Computed values

AlN, [11-20] axis strained by -4.5%, remaining dimensions unchanged; DFT (r2SCAN) (remark: doubtful: it includes the strain energy of another functional's geometry); total energy per atom referenced to zero strain: 14.40 meV per atom
KLiTe (P4/nmm), +3% biaxial strain in the (001) plane, other dimensions held; rev-vdW-DF2; total energy per atom referenced to zero strain: 8.195 meV per atom; average in-plane normal stress (+ tensile, − compressive): 1.389 GPa